Computed values

TiN(111), with a full layer of O in the places of the next N, and H on one O in three, (1-ethyl-1,4-cyclohexadiene)(ethylbenzene)ruthenium adsorbed, 0.93 nm² cell by r2SCAN+rVV10 (remark: crowded by its periodic images) → shortest H–Ti distance between the molecule and the surface (H in the molecule, Ti in the surface) 2.89 Å, maximum Ru-C bond elongation upon adsorption 3 %, Bader net charge of the adsorbate 0.05 e
amorphous HfO2 surface bearing 6.7 OH groups per nm², diethylzinc adsorbed on a full inhibitor layer of butanethiol (bound by BuSH + OH* → C4H9S* + H2O; 3.3 per nm²), less one molecule per cell,, surface cell area 1.19 nm² by optB88-vdW//r2SCAN+rVV10 (remark: not checked against measurements; one patch of a glass that a learned potential made) → molecular adsorption energy (negative if bound) -0.79 eV
clean Ru(10-10), reaction Hf(NMe2)4 → Hf(NMe2)3* + NMe2* (Hf(NMe2)4 = tetrakis(dimethylamido)hafnium), surface cell area 0.92 nm² by optB88-vdW//r2SCAN+rVV10 (remark: not checked against measurements; its electronic state is in doubt; r2SCAN+rVV10's magnetism here may be an artefact) → ΔE_rxn (separated reactants → adsorbed products, surface annealed) -4.02 eV
(101) surface of α-cristobalite SiO2 at a coverage of 4.9 NH2 nm⁻², reaction N-H* + MoOCl4 → N-MoCl4(OH)*, 1.63 nm² supercell, gas pressure 10 Pa by transition-state theory on optB88-vdW//r2SCAN+rVV10 (remark: r2SCAN+rVV10 missed its lab check on sticking probabilities; includes a surface proton's move; other bonds change too; the product can fall back, so it assumes a further step that takes 1 s; the saddle may be that of another motion; the slab has a lower form; the surface is metastable, as it has a lower form; with estimated vibrations) → log10(r_net / s⁻¹) per site at 150 °C, competing reactions neglected -15.9, log10(r_net / s⁻¹) per site at 250 °C, competing reactions neglected -14.9, log10(r_net / s⁻¹) per site at 350 °C, competing reactions neglected -14.8, log10(r_net / s⁻¹) per site at 450 °C, competing reactions neglected -14.8
clean W(110), reaction [C6H5N]H* + SiH3(NSi2H6) → [C6H5N]SiH3* + disilazane at a full inhibitor layer of aniline (bound by aniline → C6H6N* + ½ H2; 2.7 per nm²), 1.48 nm² supercell, gas pressure 10 Pa by transition-state theory on optB88-vdW//r2SCAN+rVV10 (remark: not checked against measurements; from a constrained structure, not a true saddle; other bonds change too; with estimated vibrations) → log10(r_net / s⁻¹) per site at 150 °C, competing reactions neglected -3.1, log10(r_net / s⁻¹) per site at 250 °C, competing reactions neglected -3.4, log10(r_net / s⁻¹) per site at 350 °C, competing reactions neglected -3.5